formula	space group	method	volume [Å³ per atom]
ScC3N5	Imm2, #44	r2SCAN+rVV10	12.0
Mn2In	I4/mmm	DFT (r2SCAN)	17.4